Calculated properties

Crystal	Case	Method	Remark	Result
α-cristobalite SiO2(101) with a single-silanol density of 4.9 nm⁻²	band of the antisymmetric deformation of CH3 bonded to O (mixed with the antisymmetric deformation of CH3 bonded to C; 2 modes per cell) at the reacting site after the step O-H* + Hf(MeCp)2Me(OMe) → O-Hf(MeCp)2(OMe)* + CH4, in-plane cell area of 1.6 nm²	r2SCAN+rVV10	the product may have lower forms	relative contribution of the named vibration to the band 62 %
Si (elemental silicon)	tantalum at a substitutional site, net magnetization 0 μB (q = +1), 1 μB (q = 0)	HISS	such values missed their lab check	structural relaxation energy of the q = 0 state from the atomic positions of the q = +1 state 0.71 eV
amorphous mixed oxide of indium, gallium and zinc in the atomic proportions 1:3:2	Ga atom (bonded to 4 O; 3.45 Å from the defect) at interstitial H (charge -1; as a hydroxyl; nearest metals Zn at 2.4 Å, Zn at 2.5 Å, Ga at 2.5 Å, Zn at 2.8 Å and In at 3.1 Å)	LAK on r2SCAN geometries	such values missed their lab check; a learned potential made the glass; metals trap two of the electrons, and in HSE06 such forms are almost never as stable as charge +1; includes a lasting rearrangement of the glass	gallium-71 quadrupolar coupling C_Q -21.0 MHz
surface-bound Mo(NH2)(PF3)5 on (001)-oriented, Mo/N-terminated beta-phase Mo2N	-	r2SCAN+rVV10//rev-vdW-DF2	the same calculation in rev-vdW-DF2 missed its lab check	ΔE_form, energy zero set by solid Mo and HF, PH3, NH3 and H2 gases -12.79 eV
gas-phase reaction GaH2(NEt2) → GaH(NEt2) + H	-	a collision-limit estimate on CCSD(T)//PBE0-D3(BJ)	not checked against measurements	log10 of the upper-bound first-order rate constant (s⁻¹) in the high-pressure limit at 200 °C -21.3; log10 of the upper-bound first-order rate constant (s⁻¹) in the high-pressure limit at 300 °C -14.6; log10 of the upper-bound first-order rate constant (s⁻¹) in the high-pressure limit at 400 °C -9.9
Σ3 (112)[1-10] symmetric tilt grain boundary of CsCl-structured NiAl with substitutional Ag on Ni sites	solute concentration per unit boundary area: 2.49 nm⁻²	DFT (r2SCAN)	-	minimum Ag-Al internuclear distance 2.54 angstrom; minimum Ag-Ni internuclear distance 2.57 angstrom; Bader charge of the Ag solute -1.39 e; grain boundary expansion relative to the clean boundary, measured along the boundary normal 0.11 angstrom
a-SiC:H (42 at.% H, Si40C44H60)	reaction Si-H + H2O → Si-OH + H2 of one molecule with one Si-H bond, at one 1.49 Å bond picked for a low transition state, with the attacked Si bonded to H at 1.49, C at 1.85, C at 1.93 and C at 1.97 Å, and the leaving H to 1 Si, with the molecule beside it, before it reacts	r2SCAN+rVV10	the glass is a bond-switching model	Si···H separation of the attacked centre and the leaving atom 1.50 angstrom; distance of the molecule's oxygen atom from the attacked silicon atom 3.19 angstrom; internuclear distance r from the transferred H to the O of the attacking molecule 0.97 angstrom; H–H distance between the leaving and transferred atoms 3.00 angstrom
O-site N dopant in amorphous InGaZnO (In/Ga/Zn = 2/3/1)	Fermi level at the conduction band edge, reference states ½N2 and ½O2, oxygen site with original nearest neighbors Ga (1.83 Å) and In (2.01, 2.33 Å)	hybrid DFT (HSE06)	a learned potential made the glass; not checked against measurements, and a related check on crystals missed; a single hole may be bound too weakly; one site in one model	formation energy in charge state 0 4.49 eV